harmonic transition-state theory on optB88-vdW//rev-vdW-DF2 predicts that Co(CH<sub>2</sub>CHCH<sub>2</sub>)(CO)<sub>3</sub>_ads → Co(CO)<sub>3</sub>_ads + CH<sub>2</sub>CHCH<sub>2</sub>_ads on the Co/Si-terminated (100) face of CoSi (areal density of preadsorbed Si = 14.1 nm⁻²) (surface cell area 1.56 nm²) (remark: the same calculation in rev-vdW-DF2 missed its lab check on clean surfaces' barriers; the barrier may be far too high, as the path may not begin at the reactant's lowest pose; the surface itself rearranges; DFT didn't follow the whole path; may be too fast, as any rise to the separated fragments isn't counted) has a log10 of the reaction probability per collision from the gas (300 °C) of -5.1.

harmonic transition-state theory on RPBE//rev-vdW-DF2 gives the reaction Ru(cod)(CO)3* → Ru(cod)(CO)2* + CO* on Ru(0001) precovered with 1.3 cod per nm² (1.59 nm² cell, cod: 1,5-cyclooctadiene) (remark: no saddle, as the path falls straight to the products; may be too fast, as any rise to the separated fragments isn't counted) a log10 of the reaction probability per collision from the gas (300 °C, if the layer doesn't block it) of 0.0.